Q: What does r²SCAN give for Zr on Si's site near Si on Co's site in CoSi2 (cobalt disilicide) (space group No. 225)?
A: The distance of the Zr defect from the nearest ideal Si lattice position is 0.09 Å.

Task: estimate the r2SCAN+rVV10 on rev-vdW-DF2 geometries result for an ordered monolayer of the carboxylic acid C19H38O2 (R-COOH → RCOO* + H*, R = octadecyl, H* on a surface anion) on bare GaN(10-10) (4.06 molecules per nm², 2 per cell) (remark: not checked against measurements).
Answer: SAM formation energy per molecule vs the unfunctionalized surface and gas-phase precursor (negative if exothermic) -4.76 eV

Task: estimate the GGA-PBEsol result for a graphene-supported single Na adatom (remark: the same calculation in r2SCAN+rVV10 missed its lab check on metal adatoms).
Answer: adsorption energy referenced to the isolated gas-phase atom (negative if bound) -0.749 eV

Q: What does r2SCAN ΔSCF on r2SCAN+rVV10 geometries give for a surface Hf atom (bonded to 7 O, and to F of the adsorbate; 4.5 Å below the adsorbate-free surface's top heavy atom) beside reacted F2 (split into 2 × F (on Hf)) on amorphous HfO2 with 6.7 F per nm² (coverage 0.84 per nm²) (remark: its lab check passed, but had no case like this; one small patch, and a learned potential made the glass; the surface is metastable, as it has a lower form; other products may be lower; less sure for a transition metal in a compound)?
A: The ΔEB(Hf 4f7/2) relative to the substrate line is 0.18 eV, the ΔBE_initial(Hf 4f7/2) vs. substrate peak is 0.15 eV and the final-state contribution to the Hf 4f7/2 core-level shift relative to the substrate peak is 0.03 eV.

Q: What does rev-vdW-DF2 give for the band of the O-H stretch of OH bonded to Zr (the 2nd highest in wavenumber of 3 such; one mode per cell) at the reacting site before the step Zr-O-H* + Hf(NMe2)4 → Zr-O-Hf(NMe2)3* + HNMe2 (earlier: ZrCl4 binds at O-H and loses Cl as HCl, then H2O replaces the grafted group's Cl with OH, releasing HCl (three times)) on hydroxylated (101) face of α-cristobalite SiO2 with 4.9 OH nm⁻² present as single silanols (1.6 nm² cell) (remark: such values missed their lab check in r2SCAN+rVV10)?
A: The harmonic frequency ω is 3717 1/cm.

Q: What does HSE give for a C dopant on an Al site in alpha-alumina (space group No. 167) (net spin 0 μB at charge -1 and 1 μB at charge -2, in a metastable form at charge -1) (remark: it has rearranged away from the named sites; one charge is never the lowest (negative U); such values missed their lab check)?
A: The ΔE_rel at q = -1, initial geometry q = -2 is 2.67 eV and the ΔE_rel at q = -2, initial geometry q = -1 is 2.17 eV.

Q: What does transition-state theory on PBEsol with r2SCAN+rVV10's prefactor give for an isolated Ag adatom at the B-type step (triangular microfacet) on Ir(111) (remark: the same calculation in r2SCAN+rVV10 missed its lab check on barriers)?
A: The single-path rate of terrace migration by hopping at 25 °C is 1.3e+10 s⁻¹ and the single-path rate of terrace migration by hopping at 100 °C is 3.3e+10 s⁻¹.

Q: What does G0W0@ωB97X-D3(BJ)//ωB97X-D3(BJ) give for gaseous ZrCl3(hfac) (name: trichloro(hexafluoroacetylacetonato)zirconium) (remark: not checked against measurements)?
A: The BE of occupied level 13 (levels counted from the highest, degeneracies grouped) is 16.1 eV, the BE of occupied level 14 (levels counted from the highest, degeneracies grouped) is 16.7 eV, the BE of occupied level 15 (levels counted from the highest, degeneracies grouped) is 16.7 eV, the BE of occupied level 16 (levels counted from the highest, degeneracies grouped) is 17.0 eV, the BE of occupied level 17 (levels counted from the highest, degeneracies grouped) is 17.4 eV and the BE of occupied level 18 (levels counted from the highest, degeneracies grouped) is 17.6 eV.

Task: estimate the RPBE//rev-vdW-DF2 result for the reaction NiCp2* → Ni(Cp)* + (Cp)* on Ni/Si-terminated NiSi(010) (axes b < a < c) (remark: this method puts whole depositions too far uphill; may include a sideways shift of the top layer, which this method favours).
Answer: reaction energy with each species adsorbed separately -1.64 eV

Q: What does PBEsol ΔSCF on r2SCAN+rVV10 geometries give for a surface O atom (bonded to H, and to Al of the adsorbate; accepting an H bond from O; 0.6 Å above the adsorbate-free surface's top heavy atom) beside reacted AlMe3 (split into C2H7AlO (with OH from the slab, with no bond to the surface) and CH3 (on Si)) on Si0.5Ge0.5(100), with OH on each dimer's Si and H on its Ge, on alternate sides of the row (coverage 0.82 per nm²) (remark: its lab check passed, but had no case like this; one random arrangement of the alloy; other products may be lower)?
A: The O 1s binding energy (referenced to the vacuum level of the adsorbate-free surface, calibrated to one measured line) is 536.30 eV.

Q: What does PBEsol on HSE06 geometries give for the As–Se complex (As_Si–Se_Si) in diamond cubic silicon (charge 0, spin 1/2, about C3v symmetry, nucleus: Si with 4 Si at 2.34 to 2.36 Å, 5.8 Å from the atom with the most spin, mean of 3 alike) (remark: probably depends on the cell's size; the isotropic part lacks core polarization)?
A: The Si-29 contact hyperfine constant is -18.7 MHz and the axial spin-dipolar term b of the ²⁹Si A-tensor (A∥ = a_iso + 2b) is -0.45 MHz.

Q: What does HSE give for an N dangling bond (backed by two Si) with added F near the interface of Si3N4 on the polar faces of GaN (1.8 Å into the amorphous Si3N4 from interface 2, the N face, (000-1), of GaN against Si3N4) (remark: one site in one model; the site was built around H, so may be tight; a lower structure may be missing; the passivant doesn't stay bonded at the defect; the defect moves or rebonds away from this site; not checked against measurements)?
A: The binding energy of F relative to a free F atom (positive if bound), charge state -1 before and after binding is 3.19 eV, the fluorine binding energy referenced to the isolated atom (Fermi energy at the center of the GaN bandgap, positive if favorable) is 3.19 eV and the E_bind(F) (isolated-atom reference, exothermic positive, EF = E_CBM of GaN) is 4.62 eV.

Q: What does r²SCAN give for an O atom (bonded to 1 Ga and 2 Zn; to 1 Ga and 3 Zn without the defect; 2.75 Å from the defect) at interstitial H (charge -1; as H on metal; nearest metals Zn at 1.6 Å, Zn at 1.8 Å, Ga at 3.2 Å, Ga at 3.4 Å and Zn at 3.5 Å) in amorphous Ga-Zn mixed oxide with a molar Ga-to-Zn ratio of 1:2 (remark: such values missed their lab check; a learned potential made the glass; usually not the lowest form at this charge; includes a lasting rearrangement of the glass)?
A: The ¹⁷O QCC (C_Q) is 5.11 MHz and the EFG tensor asymmetry is 0.07.

Task: estimate the harmonic transition-state theory on r2SCAN+rVV10//rev-vdW-DF2 result for the reaction SiHCl3* → SiHCl2* + Cl* on Co/Si-terminated CoSi(100) precovered with 1.9 (Cp) per nm² (1.56 nm² cell) (remark: the same calculation in rev-vdW-DF2 missed its lab check on clean surfaces' barriers; DFT didn't follow the whole path; the slab's lower magnetic state isn't used).
Answer: log10(kf/s⁻¹) at 200 °C 9.2, log10(kf/s⁻¹) at 300 °C 9.8, log10(kf/s⁻¹) at 400 °C 10.1 and 300 °C reverse rate constant per site at unit coverages, log10(k/s⁻¹) -3.4

Task: estimate the r²SCAN result for an O atom (bonded to 3 In and 1 Ga; 2.43 Å from the defect) at an O vacancy holding one H (charge -1; as H on metal; the missing O was bonded to 2 In and 1 Ga; nearest metals Ga at 1.9 Å, In at 2.2 Å, In at 2.3 Å, In at 3.0 Å and In at 3.6 Å) in amorphous In-Ga mixed oxide with a molar In-to-Ga ratio of 2:1 (remark: such values missed their lab check; a learned potential made the glass; it may ionize in a larger cell; metals trap two of the electrons, and in HSE06 such forms are almost never as stable as charge +1; includes a lasting rearrangement of the glass).
Answer: ¹⁷O QCC (C_Q) -1.82 MHz and EFG tensor asymmetry 0.68

Q: What does PBEsol on r2SCAN geometries give for vacancy-mediated migration of Sb in IrAl (space group No. 221) (on Al's site, paired with a vacancy of Al) (remark: the same calculation in r2SCAN missed its lab check; may not be converged with the cell's size; an upper bound)?
A: The activation energy of diffusion at a fixed vacancy concentration is 1.45 eV.

Q: What does rev-vdW-DF2 give for atomic H adsorbed on Mo(110) precovered with 1.7 acac per nm² (1.75 nm² cell, acac: acetylacetonate) (remark: the search may have missed a lower arrangement of the layer)?
A: The q_Bader(ads) is -0.47 e, the ΔΦ_ads is -0.07 eV and the harmonic ν_max of the adsorbate is 1136 1/cm.

Task: estimate the r2SCAN+rVV10 result for AlN(0001):F (3 F per 4 top Al) + 4.0 HF nm⁻² (1.00 nm² cell) (remark: a rebuilt layer, which a real surface needn't reach; the polar slab has an unscreened field).
Answer: valence band maximum of the slab's upper half relative to vacuum -7.77 eV and local LUMO energy in the slab's upper half (vacuum level as zero) -3.57 eV

Task: estimate the r2SCAN ΔSCF on r2SCAN+rVV10 geometries result for a surface Ta atom (bonded to 5 N, and to Si of the adsorbate; 0.5 Å below the adsorbate-free surface's top heavy atom) beside intact adsorbed SiHCl3 on distorted form of the adsorbate-free c-TaN(100) surface (coverage 0.65 per nm²) (remark: its lab check passed, but had no case like this; the thin slab distorts; the surface is metastable, as it has a lower form; partly dissociated, with a bond stretched by over 18%; the slab is probably too thin, so it may be 0.4 eV off; its calibration, in a metal, may not carry over; at best metastable, as a reacted form is lower).
Answer: Ta 4f7/2 binding energy (referenced to the Fermi level, calibrated to one measured line) 23.72 eV

Task: estimate the r2SCAN+rVV10 result for a parallel bilayer of GaSe-type AlTe with its upper layer shifted 1/6 of the cell's long diagonal from AbbA AbbA stacking (sites lettered from the bottom, anions in capitals, AbbA BccB is at 1/3) (remark: not checked against measurements).
Answer: relative energy with respect to AbbA BccB stacking 47.09 meV per unit cell, interlayer distance between facing atomic planes 4.042 Å and dipole potential step (upper vacuum relative to lower vacuum) -2.7 mV

Q: What does CCSD(T)//ωB97X-D3(BJ) give for the gas-phase dissociative ionization e⁻ + Rh(NMe2) → Rh + NMe2⁺ (rearranged) + 2 e⁻ (remark: not checked against measurements; a ground state's spin is unsure; an atom's spin-orbit lowering may be too small)?
A: The thermochemical threshold at 0 K is 7.99 eV.

Q: What does DD-PBE0 on HSE06 geometries give for B on Mg's site next to Li on Mg's site in MgO (space group Fm-3m) (charge +1, spin 1/2, about Cs symmetry, nucleus: Mg with 6 O at 2.00 to 2.20 Å, 2.2 Å from the atom with the most spin) (remark: HSE06, which gave the structure, may spread the hole too far; the isotropic part lacks core polarization)?
A: The isotropic part of the ²⁵Mg hyperfine tensor is 5.77 MHz and the axial component b of the ²⁵Mg hyperfine tensor (A∥ = A_iso + 2b) is -0.96 MHz.

Q: What does DD-PBE0 on HSE06 geometries give for the Mg–Ti complex (Mg_Si–Ti_Si) in 4H-silicon carbide (4H polytype, charge -1, spin 1/2, on the quasi-cubic site of Si and the quasi-cubic site of Si, about C1 symmetry, nucleus: Si with 4 C at 1.85 to 1.88 Å, 1.85 Å from the atom with the most spin) (remark: the isotropic part lacks core polarization)?
A: The Si-29 contact hyperfine constant is 26.4 MHz and the axial spin-dipolar term b of the ²⁹Si A-tensor (A∥ = a_iso + 2b) is 0.58 MHz.

Q: What does r²SCAN give for a Ga atom (bonded to 5 O; to 6 O without the defect; 2.39 Å from the defect) at an O vacancy with one H 2.3 Å away (charge -1; as H on metal; the missing O was bonded to 2 In and 2 Ga; the metals nearest to the vacant site are In at 1.8 Å, Ga at 2.2 Å, In at 2.4 Å, Ga at 2.4 Å and In at 2.8 Å) in amorphous InGaZnO_x (In/Ga/Zn molar ratio 3/2/1) (remark: not checked against measurements; a learned potential made the glass; metals trap two of the electrons, and in HSE06 such forms are almost never as stable as charge +1; without the cell's charged background, about 0.2 eV higher per unit of positive charge; with the core hole its sign may differ)?
A: The initial-state chemical shift of the Ga 1s binding energy from its mean in the defect-free film is -0.20 eV and the Ga 1s binding energy shift in the initial-state approximation, relative to the same atom without the defect is 0.28 eV.